Calculated properties

Ru(0001)/TiSi(010) contact with hcp Ru below and FeB-type TiSi above, written bottom/top, 15:3 surface unit cells matched, mismatch strain up to 1.6%, each crystal twisted by 8° from the previous one (close-packed rows) / r2SCAN meta-GGA (remark: an idealized interface) / net Bader charge per area of the lower Ru -4.9 e/nm² / net Bader charge per area of the upper TiSi 4.9 e/nm²
hcp Ru(0001) / C2/m CuAl(010) junction, written bottom/top, 11:1 surface unit cells matched, mismatch strain up to 2.7%, each crystal twisted by 5° from the previous one (close-packed rows) / r2SCAN meta-GGA (remark: an idealized interface; a lower structure may exist) / net Bader charge per area of the lower Ru -8.3 e/nm² / net Bader charge per area of the upper CuAl 8.3 e/nm²